At the r²SCAN+rVV10 level, InGa(BO3)2 (No. 149) shows an electron density-of-states effective mass of 0.36 m_0, a lightest principal electron mass of 0.30 m_0, a heaviest principal electron mass of 0.41 m_0, an energy of the next band above the CBM at the same k-point, relative to the CBM of 0.56 eV, a valence-band DOS effective mass of 2.94 m_0 and a m_h* along the lightest direction of 1.47 m_0.
According to r2SCAN, indium oxychloride (No. 59) has an electron density-of-states effective mass of 0.37 m_0, a lightest principal electron mass of 0.31 m_0, a heaviest principal electron mass of 0.48 m_0, an energy of the next band above the CBM at the same k-point, relative to the CBM of 2.67 eV, a valence-band DOS effective mass of 7.45 m_0 and a m_h* along the lightest direction of 0.76 m_0.